Simulation summary

monoclinic TaTe<sub>2</sub> (C2/m), titanium-on-tantalum substitution (site 1 of 2), 1-in-9 replacement | rVV10 | average DOS within approximately ±0.4 eV of the Fermi level: 0.487 states/eV per atom
Nb<sub>4</sub>ZnC<sub>2</sub>P (P-6m2), neutral phosphorus vacancy defect, relative to the pure elements, supercell of 32 atoms | r²SCAN+SOC (remark: doubtful: it includes the strain energy of another functional's geometry) | formation energy: 2.99 eV